VCoRhGa in F-43m / r²SCAN / magnetization: 0.45 T / DOS spin polarization at E_F: 99 %
CsKMnI4 in P2_1/m / r²SCAN+U+rVV10 shifted to the HSE06 gap / long-wavelength limit of the optical refractive index n_∞: 1.83 / ion-clamped dielectric constant: 3.35 / refractive index at 589 nm: 1.88 / birefringence in the long-wavelength limit: 0.015 / birefringence at 589 nm: 0.015 / constringence: 24
BaAgMnCl6 in P-31c / r²SCAN+U+rVV10 / ρ × λ (worst axis): 111 ×10⁻¹⁶ Ω m² / spin polarization of the current: 100 %
Rb2Pt3PuO12 in R-3m / r²SCAN / computed width of the forbidden gap in the insulating spin sub-band: 0.77 eV
MgZnNiMnTi4O12 in P1 / r²SCAN+U / bulk modulus B_0: 186 GPa
Rb2BaNpS4 in P2/m / r²SCAN+rVV10 / Bader volume averaged over Rb sites: 29.3 Å^3 / Bader volume averaged over Ba sites: 26.9 Å^3 / Bader volume averaged over Np sites: 20.2 Å^3 / Bader volume averaged over S sites: 35.1 Å^3
HgIF in P2_1/m / r²SCAN+rVV10 shifted to the HSE06 gap / real part of the refractive index at 589 nm with the electric field 33° off the a axis: 2.08 / 589 nm refractive index for polarization 24° off the c-axis: 2.51 / refractive index n_b at 589 nm: 3.15
FrAmO2 in P6_3/mmc / r²SCAN / heat of formation: -2.4 eV per atom
TlCuBr2F in P4/mmm / r²SCAN / minimum copper–fluorine bond distance d_min: 1.93 Å / minimum copper–bromine bond distance d_min: 2.68 Å / minimum thallium–bromine bond distance d_min: 3.30 Å
Ca10Bi3Sb3 in P-62m / r²SCAN+rVV10 / Ca-3d N(E_F) per eV per Ca atom: 0.093 / Bi-6s N(E_F) per eV per Bi atom: 0.004 / Bi-6p N(E_F) per eV per Bi atom: 0.021 / Sb-5s N(E_F) per eV per Sb atom: 0.004 / Sb-5p N(E_F) per eV per Sb atom: 0.020
Rb2SrOs2O7 in I4/mmm / r²SCAN / AFM ordering temperature (T_N): 405 K / MFA critical temperature T_c: 707 K / Curie-Weiss temperature θ_CW: -616 K / energy span of the magnon dispersion: 172 meV / highest magnon speed: 60 km s⁻¹
NaLiSnBr4 in Imma / r²SCAN+rVV10 / Sn 5s orbital occupancy per atom: 2.0 / centre of gravity of the occupied Sn 5s states with respect to the top of the valence band: -4.99 eV / Sn 5p orbital occupancy per atom: 1.4 / Br 4p orbital occupancy per atom: 5.5 / centre of gravity of the occupied Br 4p states with respect to the top of the valence band: -2.34 eV
RbK2(CO3)2 in R-3m / r²SCAN / bare Drude plasma energy: 0.80 eV / minimum principal-axis bare plasma energy ħω_p,min: 0.11 eV / energy of the lowest-lying plasmon: 0.55 eV / interband threshold energy E_ib: 1.53 eV / above-plasmon transparency window width: 0.98 eV / solar absorptance at zero transmittance: 93 %
Mg3ZnBi in P21/m / r²SCAN / modulus of rigidity: 16.7 GPa / E: 44.2 GPa / ν: 0.33 / density: 5.02 g/cm^3 / bulk modulus: 41.5 GPa / A_U: 1.0
Gd2V2O7 in C2 / r²SCAN+U / Gd 5d orbital occupancy per atom: 1.1 / centre of gravity of the occupied Gd 5d states with respect to the top of the valence band: -5.01 eV / Gd 4f orbital occupancy per atom: 7.1 / centre of gravity of the occupied Gd 4f states with respect to the top of the valence band: -4.42 eV / V 3d orbital occupancy per atom: 3.0 / centre of gravity of the occupied V 3d states with respect to the top of the valence band: -4.27 eV
PtCu2 in C2/m / r²SCAN / bare Drude plasma energy: 5.99 eV / minimum principal-axis bare plasma energy ħω_p,min: 5.81 eV / negative of the ratio of the real to the imaginary part of the permittivity at 633 nm: 0.43 / solar absorptance at zero transmittance: 33 % / daylight transmittance of a 10 nm film: 23 % / hyperbolic spectral bandwidth Δ(ħω): 0.00 eV
MnAu4Sn in P4/mmm / r²SCAN / Bader partial charge averaged over Mn sites: 1.07 e / Bader partial charge averaged over Au sites: -0.47 e / Bader partial charge averaged over Sn sites: 0.81 e
W3Al2Si4 in C2 / r²SCAN / R at λ = 450 nm: 46 % / R at λ = 550 nm: 47 % / R at λ = 633 nm: 46 % / R at λ = 650 nm: 46 %
Li3Pm2ErSe6 in C2/m / r²SCAN / minimum lithium–selenium bond distance d_min: 2.81 Å / minimum erbium–selenium bond distance d_min: 2.84 Å / minimum promethium–selenium bond distance d_min: 2.92 Å
PdPt2Be3 in P-3m1 / r²SCAN / ratio of absorption cross-section to particle volume for a small sphere suspended in water at wavelengths of 400 to 700 nm: 21 μm²/μm³ / ratio of absorption cross-section to particle volume for a small sphere suspended in water at wavelengths of 700 to 1350 nm: 5.8 μm²/μm³
TiIrAl3 in Pm-3m / r²SCAN / magnitude of the spin contribution to the titanium magnetic moment in the presence of SOC: 1.10 μB
Sr3Cu2O5 in Immm / HSE06 / computed minimum vertical gap between the valence and conduction bands: 3.28 eV
CuPt-ordered GaAlAs2 in R3m / r²SCAN / ΔE(VB1–VB2): 0.00 eV
Y3CoAl3 in C2/m / r²SCAN / Y 4d orbital occupancy per atom: 2.1 / E_F-referenced center of mass of the occupied Y 4d partial DOS: -1.70 eV / Co 3d orbital occupancy per atom: 7.9 / E_F-referenced center of mass of the occupied Co 3d partial DOS: -1.99 eV / Al 3p orbital occupancy per atom: 2.3 / E_F-referenced center of mass of the occupied Al 3p partial DOS: -2.19 eV
La6AlSi2 in Immm / r²SCAN / La 5d orbital occupancy per atom: 2.2 / E_F-referenced center of mass of the occupied La 5d partial DOS: -1.35 eV / La 4f orbital occupancy per atom: 0.1 / E_F-referenced center of mass of the occupied La 4f partial DOS: -1.06 eV / Al 3p orbital occupancy per atom: 2.2 / E_F-referenced center of mass of the occupied Al 3p partial DOS: -1.13 eV
InCrSbF6 in P1 / r²SCAN+U+rVV10 / minimum chromium–fluorine bond distance d_min: 1.93 Å / minimum antimony–fluorine bond distance d_min: 1.95 Å / minimum indium–fluorine bond distance d_min: 2.33 Å
Cr2MnB2 in P4/mbm / r²SCAN / N(E_F): 0.31 per eV per atom
cubic potassium hexachlorotellurate in Fm-3m / r²SCAN+rVV10 shifted to the HSE06 gap / threshold energy for direct absorption of 10 per micrometer: 3.50 eV / α_dir(589 nm): 0.00 per μm / ideal solar cell efficiency for a 0.5 μm thick absorber with direct absorption only: 1.4 %
Rb2PtNpO6 in I4/mmm / r²SCAN / heat of formation: -2.0 eV per atom
Sr2PdPtN2 in Pmmm / r²SCAN / real part ε_1 of the complex permittivity for 633 nm light: 1.3 / ε_2 at 633 nm: 3.3
Ta2NiGe in P-1 / r²SCAN / Bader volume averaged over Ta sites: 15.2 Å^3 / Bader volume averaged over Ni sites: 13.4 Å^3 / Bader volume averaged over Ge sites: 16.8 Å^3
RbMgSbS3 in P2_1/m / r²SCAN+rVV10 shifted to the HSE06 gap / computed optical absorption onset relative to E_g: 0.26 eV / threshold energy for direct absorption of 10 per micrometer: 3.15 eV / α_dir(589 nm): 0.00 per μm / ideal solar cell efficiency for a 0.5 μm thick absorber with direct absorption only: 8.6 %